ZrN (zirconium nitride) (Fm-3m), C on N's site at the coherent twin boundary through the cations on (111) | RPBE on r2SCAN geometries (remark: not checked against measurements; the reference site may not be converged) | segregation energy at the site closest to the fault plane (negative = bound): 0.067 eV | E_seg at the most stable site near the fault, negative for binding: -0.035 eV
HfN (hafnium nitride) (Fm-3m), Ru on Hf's site at the coherent twin boundary through the cations on (111) | RPBE on r2SCAN geometries (remark: not checked against measurements; the reference site may not be converged; a lower structure may be missing) | segregation energy at the site closest to the fault plane (negative = bound): -0.206 eV